DFT results

According to DD-r2SCAN + one-dimensional multiphonon theory with HSE06 coupling, Rh_i in monoclinic hafnium oxide (P2_1/c, no. 14) (net spin 0 μB at charge +1 and 1 μB at charge 0) (remark: one charge is never the lowest (negative U); from an extrapolated curve; other routes probably dominate; such values missed their lab check badly, and real capture can be far faster) has a σn (direct multiphonon, 300 K, q = +1) of 4.2e-17 cm².